Simulation summary

r²SCAN gives hexagonal Hf3B2Bi (space group P63/mmc) a plasma frequency of 3.85 eV, a rms Fermi velocity of 6.36 ×10⁵ m/s, a resistivity times mean free path of 24.5 ×10⁻¹⁶ Ω m², a lowest plasma frequency of 2.62 eV, a highest plasma frequency of 4.34 eV and a resistivity times mean free path along best axis of 21.9 ×10⁻¹⁶ Ω m².
r²SCAN gives Zr2Be2Zn (space group Cmmm) a plasma frequency of 3.83 eV, a rms Fermi velocity of 4.22 ×10⁵ m/s, a resistivity times mean free path of 14.5 ×10⁻¹⁶ Ω m², a lowest plasma frequency of 3.67 eV, a highest plasma frequency of 4.02 eV and a resistivity times mean free path along best axis of 13.8 ×10⁻¹⁶ Ω m².
r²SCAN predicts that tetragonal VPd6Au (space group P4/mmm) has a plasma frequency of 3.81 eV, a rms Fermi velocity of 2.88 ×10⁵ m/s, a resistivity times mean free path of 11.3 ×10⁻¹⁶ Ω m², a lowest plasma frequency of 2.59 eV, a highest plasma frequency of 4.30 eV and a resistivity times mean free path along best axis of 9.34 ×10⁻¹⁶ Ω m².
r²SCAN gives cubic Sr2Pt2O7 (space group Fd-3m) a plasma frequency of 1.15 eV, a rms Fermi velocity of 1.87 ×10⁵ m/s, a resistivity times mean free path of 75.0 ×10⁻¹⁶ Ω m² and a spin polarisation of current of -99 %.
r²SCAN predicts that cubic Zr6PdZn (space group Pm-3) has a plasma frequency of 3.76 eV, a rms Fermi velocity of 2.89 ×10⁵ m/s, a resistivity times mean free path of 11.5 ×10⁻¹⁶ Ω m² and a spin polarisation of current of 1 %.
r²SCAN gives PtCu6Au5 (space group Immm) a plasma frequency of 6.81 eV, a rms Fermi velocity of 10.5 ×10⁵ m/s, a resistivity times mean free path of 11.6 ×10⁻¹⁶ Ω m², a lowest plasma frequency of 6.23 eV, a highest plasma frequency of 7.42 eV and a resistivity times mean free path along best axis of 10.1 ×10⁻¹⁶ Ω m².
r²SCAN predicts that monoclinic La4ZnAl (space group C2/m) has a plasma frequency of 3.58 eV, a rms Fermi velocity of 4.52 ×10⁵ m/s, a resistivity times mean free path of 18.4 ×10⁻¹⁶ Ω m², a lowest plasma frequency of 3.00 eV, a highest plasma frequency of 3.89 eV and a resistivity times mean free path along best axis of 15.7 ×10⁻¹⁶ Ω m².
r²SCAN gives rhombohedral Fe3S8 (space group R-3) a plasma frequency of 0.89 eV, a rms Fermi velocity of 2.01 ×10⁵ m/s, a resistivity times mean free path of 128 ×10⁻¹⁶ Ω m², a lowest plasma frequency of 0.81 eV, a highest plasma frequency of 1.05 eV and a resistivity times mean free path along best axis of 91.0 ×10⁻¹⁶ Ω m².
r²SCAN gives tetragonal BaMg2AgAu (space group I4mm) a plasma frequency of 4.63 eV, a rms Fermi velocity of 6.90 ×10⁵ m/s, a resistivity times mean free path of 16.7 ×10⁻¹⁶ Ω m², a lowest plasma frequency of 4.06 eV, a highest plasma frequency of 4.89 eV and a resistivity times mean free path along best axis of 14.8 ×10⁻¹⁶ Ω m².
r²SCAN predicts that rhombohedral Y4PdZn2Al (space group R-3m) has a plasma frequency of 3.45 eV, a rms Fermi velocity of 4.34 ×10⁵ m/s, a resistivity times mean free path of 19.2 ×10⁻¹⁶ Ω m², a lowest plasma frequency of 3.33 eV, a highest plasma frequency of 3.51 eV and a resistivity times mean free path along best axis of 18.2 ×10⁻¹⁶ Ω m².
r²SCAN predicts that BaCuGe2 (space group R-3m) has a plasma frequency of 4.14 eV, a rms Fermi velocity of 7.12 ×10⁵ m/s, a resistivity times mean free path of 21.1 ×10⁻¹⁶ Ω m², a lowest plasma frequency of 3.40 eV, a highest plasma frequency of 4.46 eV and a resistivity times mean free path along best axis of 18.9 ×10⁻¹⁶ Ω m².
r²SCAN gives orthorhombic LaVFe11 (space group Imm2) a plasma frequency of 2.88 eV, a rms Fermi velocity of 2.93 ×10⁵ m/s, a resistivity times mean free path of 21.8 ×10⁻¹⁶ Ω m², a lowest plasma frequency of 2.64 eV, a highest plasma frequency of 3.14 eV and a resistivity times mean free path along best axis of 19.4 ×10⁻¹⁶ Ω m².